MgMn4S8 in F-43m was studied in r2SCAN meta-GGA, where its magnetisation equals 0.65 T and its spin polarisation at Fermi level equals 100 %.

Within r2SCAN+U, RbMgCrF6 in Imma is found to have a magnetisation of 0.26 T.

Within r2SCAN meta-GGA, the actinium americium zirconium oxide AcAmZr2O7 in #74 is found to have a magnetisation of 0.44 T.

Rb3GdP2S8 in P21 was studied in r2SCAN+rVV10, where its magnetisation equals 0.22 T.

Within r2SCAN+rVV10, the potassium cerium plutonium sulfide K4CePu3S8 in #166 is found to have a magnetisation of 0.43 T.

the potassium sodium manganese fluoride K2NaMnF6 in #139 was studied in r2SCAN+U, where its magnetisation equals 0.33 T.

Within r2SCAN meta-GGA, intermetallic Ti5Fe4Co in #123 is found to have a magnetisation of 0.10 T and a spin polarisation at Fermi level of 54 %.

Within r2SCAN+U+rVV10, the sodium titanium iodide Na6TiI8 in #166 is found to have a magnetisation of 0.046 T.

intermetallic CeMgPd in #189 was studied in r2SCAN meta-GGA, where its magnetisation equals 0.21 T and its spin polarisation at Fermi level equals 22 %.

Within r2SCAN+U, the rubidium neptunium fluoride Rb2NpF6 in #162 is found to have a magnetisation of 0.18 T.

Sr2MnInTe5 in Cmc21 was studied in r2SCAN+rVV10, where its magnetisation equals 0.16 T and its spin polarisation at Fermi level equals 71 %.

the sodium neptunium chloride NaNpCl6 in #12 was studied in r2SCAN+rVV10, where its magnetisation equals 0.10 T.

the rubidium neptunium plutonium sulfide Rb3NpPu2S6 in #12 was studied in r2SCAN+rVV10, where its magnetisation equals 0.48 T.

the potassium sodium niobium fluoride KNaNbF6 in #15 was studied in r2SCAN meta-GGA, where its magnetisation equals 0.075 T.

La5Ni2Au in I4/mcm was studied in r2SCAN meta-GGA, where its magnetisation equals 0.071 T and its spin polarisation at Fermi level equals -4 %.

intermetallic La5GaBi2 in #55 was studied in r2SCAN+rVV10, where its magnetisation equals 0.13 T and its spin polarisation at Fermi level equals 4 %.

intermetallic Rh2PdSn in #225 was studied in r2SCAN meta-GGA, where its magnetisation equals 0.13 T and its spin polarisation at Fermi level equals -67 %.

the strontium europium silver arsenide SrEuAg2As2 in #164 was studied in r2SCAN meta-GGA, where its magnetisation equals 0.56 T and its spin polarisation at Fermi level equals 99 %.

the thallium neptunium niobium oxide TlNpNbO6 in #163 was studied in r2SCAN meta-GGA, where its magnetisation equals 0.073 T.

the rubidium cobalt tantalum sulfide RbCoTaS3 in #11 was studied in r2SCAN meta-GGA, where its magnetisation equals 0.11 T and its spin polarisation at Fermi level equals -26 %.

the tantalum vanadium selenide TaV3Se8 in #187 was studied in r2SCAN+rVV10, where its magnetisation equals 0.080 T and its spin polarisation at Fermi level equals -15 %.

intermetallic V5FeRu2 in #139 was studied in r2SCAN meta-GGA, where its magnetisation equals 0.13 T and its spin polarisation at Fermi level equals 5 %.

Within r2SCAN+U, the cobalt scandium iridium oxide CoSc2IrO8 in #65 is found to have a magnetisation of 0.17 T and a spin polarisation at Fermi level of -89 %.

Within r2SCAN meta-GGA, the potassium lutetium iron sulfide KLuFeS3 in #8 is found to have a magnetisation of 0.079 T.